Within RPBE + transition-state theory with r²SCAN vibrations, the Al self-interstitial in NiAl₃ (Pnma) (remark: the same calculation in r2SCAN missed its lab check on diffusion in compounds; its lowest form is Al on Ni's site plus Ni interstitial) is found to have a log₁₀ of the defect's own diffusivity parallel to b (cm²/s, not multiplied by defect concentration) at 300 °C of -5.7.
the gas-phase dissociative ionization e⁻ + SiH3(NEt2) → SiH3 + NEt2⁺ (rearranged) + 2 e⁻ was studied in ωB97M-V//ωB97X-D3(BJ) (remark: not checked against measurements), where its 0 K thermochemical threshold energy equals 8.87 eV.
Within TASK, missing O atom with H added, near the boundary of amorphous Al₂O₃ on amorphous InGaZn₄O₇ (6.4 Å into the amorphous InGaZn4O7 from interface 1) (remark: one site in one model; a metastable level in HSE06; the glass itself may hold the carrier; the passivant doesn't stay bonded at the defect; includes a wider rearrangement of the stack; the same calculation in HSE06 missed its lab check) is found to have a (+3/+2) charge transition level above the a-InGaZn₄O₇ VBM of 1.67 eV and a (+2/+1) charge transition level above the a-InGaZn₄O₇ VBM of 0.90 eV.
A S-on-O substitution in monoclinic HfO₂ (P2₁/c) (charge +1, spin 1/2, on the O site with 3 Hf at a mean 2.08 Å, about C1 symmetry, nucleus: O with 4 Hf at 2.13 to 2.29 Å, 2.92 Å from the atom with the most spin) was studied in HSE06 (remark: this charge is never the stable one), where its ¹⁷O principal hyperfine coupling constant (smallest in magnitude) equals -3.93 MHz, its ¹⁷O A-tensor eigenvalue of intermediate magnitude equals -4.08 MHz, its ¹⁷O HFC principal value Aii (greatest in magnitude) equals -11.2 MHz and its core correction A1c to the ¹⁷O Fermi-contact hyperfine coupling equals 1.76 MHz.
Within LAK on r²SCAN geometries, a Ga atom (bonded to 4 O; 3.76 Å from the defect) at interstitial H (charge -1; as a hydroxyl; nearest metals In at 2.5 Å, In at 2.6 Å, In at 2.6 Å, Ga at 2.9 Å and In at 3.0 Å) in In-Ga-Zn oxide (amorphous, 1:2:1 metal atomic ratio) (remark: such values missed their lab check; a learned potential made the glass; it may ionize in a larger cell; metals trap two of the electrons, and in HSE06 such forms are almost never as stable as charge +1; includes a lasting rearrangement of the glass) is found to have a gallium-71 quadrupolar coupling C_Q of -12.1 MHz.
A Cl atom (bonded to Al; one of 3 alike) of intact adsorbed AlCl3 on α-cristobalite SiO₂(101) with OSiMe3 and OH coverages of 2.4 and 2.4 nm⁻² (coverage 0.61 per nm²) was studied in r²SCAN ΔSCF on r²SCAN+rVV10 geometries (remark: its lab check passed, but had no case like this; one of several forms of this termination), where its Cl 2p3/2 binding energy (referenced to the vacuum level of the adsorbate-free surface, calibrated to one measured line) equals 204.16 eV.
Within r²SCAN+rVV10, SiHMe3 adsorbed on Si(100)-(2×1), with one F on each dimer atom (coverage 0.85 per nm², intact) (remark: at best metastable, as a reacted form is lower in r2SCAN+rVV10) is found to have a net QTAIM charge of the adsorbate of 0.06 e and a change in vacuum level on adsorption of -0.46 eV.
Within r²SCAN ΔSCF, an O atom (neighbours Zn at 1.94 Å (which has 4 O), Zn at 1.97 Å (4 O), In at 2.16 Å (4 O), In at 2.16 Å (5 O); 2.74 Å from the defect) at an O vacancy holding two H (charge 0; as two H on metals; the missing O was bonded to 1 In, 1 Ga and 1 Zn; nearest metals Ga at 1.9 Å, Zn at 2.3 Å, In at 2.5 Å, Ga at 2.8 Å and Ga at 3.1 Å) in InGaZnO₄ in the amorphous phase (remark: not checked against measurements; a learned potential made the glass; includes a lasting rearrangement of the glass) is found to have a core-electron binding energy shift ΔCEBE of O 1s from the O mean in the defect-free film of -0.11 eV.
An O atom (bonded to 4 Al at 1.78 to 2.13 Å; 3.1 Å into the amorphous Al2O3 from the interface) in a stack of a-Al₂O₃/ZnO(112̄0) was studied in r²SCAN ΔSCF on HSE06 geometries (remark: atoms' shifts narrowly missed their lab check; one small model of the interface; includes this model's interface dipole), where its O 1s core-level shift with respect to the mean binding energy in the ZnO interior equals 0.01 eV.
gaseous SiH2(OMe) (name: dihydrido(methoxo)silicon) was studied in B2GP-PLYP-D3(BJ)//ωB97X-D3(BJ) (remark: not checked against measurements), where its VIE equals 8.02 eV, its ionization energy (adiabatic) equals 6.93 eV, its E(neutral) − E(anion) with both at the neutral equilibrium geometry equals 0.46 eV, its EA_ad equals 1.17 eV and its VDE of the anion equals 1.88 eV.
Within RPBE on rescaled rev-vdW-DF2 geometries, Mg in place of one Si atom 1.9 Å below the Si-terminated NbSi2(10-12) surface (remark: the same calculation in rev-vdW-DF2 missed its lab check on pure metals) is found to have a reaction energy ΔE for host + Mg(s) → Mg-substituted host + Si(s) of 2.01 eV and a solute segregation energy (zero at the corresponding site 4.1 Å deep, negative where this site is more stable) of 0.39 eV.
CCC/Al₃Ti(110) (Al-terminated) was studied in rev-vdW-DF2 (remark: this method missed its lab check), where its formation energy with CH₄(g) and H₂(g) as reference states equals 4.12 eV.
Within HSE06, a La-on-Mo substitution in molybdenite (MoS₂) (P6₃/mmc) is found to have a nearest-neighbor La-S distance (charge state -3) of 2.67 Å and an off-center distance of the La dopant, charge state -3 of 0.03 Å.
Within LAK + Landauer transport, the Σ51 (1 1 10)[1-10] symmetric tilt grain boundary in bcc Ta (remark: the same calculation in r2SCAN missed its lab check) is found to have a RA of 0.599 fΩ m², a mean probability of electron backscattering at the interface of 50.3 % and a Landauer G/A of 0.8386 ×10¹⁵ S/m².
gaseous Zr(SH)4 (name: tetrakis(sulfanyl)zirconium) was studied in binary-encounter-Bethe (BEB) theory on Hartree-Fock orbitals with an ωB97M-V threshold (remark: not checked against measurements; Hartree-Fock's electronic state may differ from DFT's), where its 10 eV total electron ionisation (EI) cross-section equals 0.0276 Å², its 12 eV total electron ionisation (EI) cross-section equals 1.00 Å², its 15 eV total electron ionisation (EI) cross-section equals 4.02 Å², its 20 eV total electron ionisation (EI) cross-section equals 9.09 Å², its 30 eV total electron ionisation (EI) cross-section equals 15.0 Å² and its 50 eV total electron ionisation (EI) cross-section equals 19.0 Å².
Within optB88-vdW//rev-vdW-DF2, the reaction MoO(C6H6)* → MoO* + C6H6* on Mo(110) (remark: this method puts whole depositions too far uphill) is found to have a reaction energy with each species adsorbed separately of 0.24 eV.
the gas-phase reaction GeMe3Br → GeMe3 + Br was studied in PBE0-D3(BJ), where its Ge-Br bond length to the leaving ligand in the reactant equals 2.337 Å, its sum of Wiberg-Mayer bond orders to the leaving ligand equals 0.86, its relaxed force constant of the cleaved bond, before cleavage equals 181 N/m, its q_Bader(leaving ligand) in the reactant equals -0.56 e and its electronic bond dissociation energy without fragment relaxation equals 396 kJ mol⁻¹.
polar orthorhombic (Pca21) ZrO2 with Mg on 3.12% of the cation sites and Nb on 6.25% of the cation sites (stress-free, one quasi-random Zr29Nb2MgO64 cell, single domain, axis 1 the long one and 3 along the polarization as counted from fluorite) was studied in HSE06 (remark: not checked against measurements), where its elastic tensor component C11 equals 321 GPa, its elastic tensor component C22 equals 392 GPa, its elastic tensor component C33 equals 388 GPa, its elastic tensor component C23 equals 124 GPa, its elastic tensor component C13 equals 87 GPa and its elastic tensor component C12 equals 119 GPa.
Within r²SCAN+rVV10, tetragonal (P42/nmc) ZrO₂ doped with 6.25 at.% Ce (cation basis) (clamped to the polar phase's (111) plane at +1% biaxial strain, in its own lowest orientation, one quasi-random Zr30Ce2O64 cell) is found to have an average QTAIM atomic charge of Ce of 2.42 e, an average QTAIM atomic charge of Zr of 2.69 e and an average QTAIM atomic charge of O of -1.34 e.
The reaction N-H* + Hf(NMe2)4 → N-Hf(NMe2)3* + HNMe2 (first ligand exchange) on amorphous Si3N4 with 4.3 NH2 and 4.3 NH per nm² (1.16 nm² cell) was studied in ωB97M-V//r²SCAN+rVV10 (remark: not checked against measurements; a more strongly bound state lies off this path; one patch of a glass that a learned potential made), where its ΔE_ads before reaction (negative if bound) equals -1.27 eV.
Within r2SCAN, H_i in a-In-Ga-O (In:Ga = 1:1) (180-atom sample no. 4, Fermi level at the conduction band minimum, against ½H2) (remark: a learned potential made the glass; the activation energy is too high, to judge by measurements) is found to have a formation plus migration energy for long-range diffusion, from the lowest-energy site, charge state +1 of 0.08 eV.
gaseous B(SiH3)Cl2 (name: dichloro(silyl)borane) was studied in binary-encounter-Bethe (BEB) theory on Hartree-Fock orbitals with an ωB97M-V threshold (remark: not checked against measurements), where its peak electron-impact TICS equals 11.9 Å² and its incident electron energy at maximum ionization cross section equals 68 eV.
Within r²SCAN-D4//ωB97X-D3(BJ), gaseous Pt(MeCp)Me3 (name: trimethyl(methylcyclopentadienyl)platinum) (remark: not checked against measurements) is found to have a VIE of 7.60 eV, an ionization energy (adiabatic) of 7.25 eV, an adiabatic EA (anion rearranges during geometry optimization) of 0.35 eV and a vertical detachment energy of the rearranged anion of 2.54 eV.
Within r²SCAN on r²SCAN+rVV10 geometries, a Si atom (in SiH2; bonded to 2 H, and to N and 2 Ta of the surface) of reacted trisilylamine (split into SiH2 (on N and Ta), 3 × H (on Ta) and H4NSi2 (on N and Ta)) on bare cubic TaN(100), distorted (coverage 0.65 per nm²) (remark: the thin slab distorts; the surface is metastable, as it has a lower form; other products may be lower) is found to have an initial-state Bader charge of Si (no core hole) of 1.74 e, a final-state Bader charge of Si, including the core-hole charge of 1.03 e and an extra electrons in the adsorbate's Bader volumes with the core hole relative to the ground state (overestimate of charge transfer) of 1.15.
Within HISS, molecular N₂ at an interstitial site in a-In-Zn-O (In:Zn atomic ratio 1:1) (at a site beside a void where it rests at charge 0 as an N2 molecule, with N bonded to no metal, and N bonded to Zn at 2.49 Å, Fermi level at the conduction band minimum, against N2 gas) (remark: a learned potential made the glass; not checked against measurements; without dispersion; one site in one model) is found to have an E^f (q = 0) of 0.94 eV.
Mo-terminated A15 Mo3Al(110) with a flat, clean surface (cut with its top layer 0.87 Å above the next (Mo) layer, termination variant 1, primitive surface cell) was studied in r2SCAN, where its surface interlayer relaxation Δd12/d0 (negative for contraction) equals -15.9 %.
Within ωB97M-V//ωB97X-D3(BJ), the gas-phase ion-pair formation e⁻ + HBr → Br⁻ + H⁺ + e⁻ (remark: not checked against measurements) is found to have a 0 K thermochemical threshold energy of 13.84 eV.
Within scalar-relativistic MP2, a neutral Kr atom interacting with a neutral Mo atom in vacuum (lowest electronic state found, relative to the separate atoms) (remark: not checked against measurements) is found to have an interaction energy at a separation of 1 Å of 195.1 eV, an interaction energy at a separation of 1.1 Å of 128.1 eV, an interaction energy at a separation of 1.2 Å of 84.69 eV, an interaction energy at a separation of 1.3 Å of 57.08 eV, an interaction energy at a separation of 1.4 Å of 38.81 eV and an interaction energy at a separation of 1.5 Å of 26.21 eV.
the dissociation of adsorbed Cp into adsorbed cyclo[CCHCHCHCH] and an adsorbed H atom on Rh(211) was studied in rev-vdW-DF2 (remark: not checked against measurements), where its reaction energy with each species adsorbed separately equals 0.12 eV.
Within PBEsol + Landauer transport, the Σ3 [11̄0] (775̄)/(1̄ 1̄ 11) asymmetric tilt boundary in fcc iridium (remark: the same calculation in r2SCAN missed its lab check) is found to have a RA of 0.479 fΩ m², an average probability that an electron coming from the (775̄) grain is reflected of 47.3 %, an average probability that an electron coming from the (1̄ 1̄ 11) grain is reflected of 50.2 % and a Landauer G/A of 1.017 ×10¹⁵ S/m².
cyclic CCCH₂CH₂CCCHCH adsorbed on the Ru(0001) surface was studied in rev-vdW-DF2, where its net atoms-in-molecules (AIM) charge of the adsorbate equals -0.95 e, its adsorption-induced work function shift Δφ for a surface area of 1.02 nm² per adsorbate equals -0.93 eV and its maximum harmonic vibrational wavenumber of the adsorbate equals 3069 cm-1.
Within rev-vdW-DF2//r²SCAN+rVV10, the reaction N-AlCl2* + N2H4 → N-AlCl(NHNH2)* + HCl (co-reactant's ligand exchange; following N-H* + AlCl3 → N-AlCl2* + HCl; the grafted Al is bonded to one N and two NH2 of the surface) on NH₂/H-terminated AlN(101̄0), with one NH₂ per surface Al and one H per surface N (0.93 nm² cell) (remark: not checked against measurements) is found to have a ΔE_ads before reaction (negative if bound) of -0.62 eV, an E(separated products) − E(separated reactants) of 1.24 eV, a reaction energy at the most stable site found, from separated reactants to separated products of 0.86 eV, an energy change from separated reactants to products still adsorbed on the surface of 0.07 eV and an energy cost of desorbing the gaseous product from the surface of 1.16 eV.